Formula	Case	Functional	Remark	E<sub>seg</sub> (vs. most stable site in bulk CoSi<sub>2</sub>, negative = bound) [eV]
asymmetric Σ17 61.9° (1 -5 5)/(-7 -1 1) GB in fluorite-type CoSi<sub>2</sub> with interstitial C	site ranked 3 of 107 by stability with a machine-learned interatomic potential (1 = most stable), 0.99 solute atoms/nm²	r2SCAN meta-GGA	not checked against measurements; may depend on the cell's size	-0.50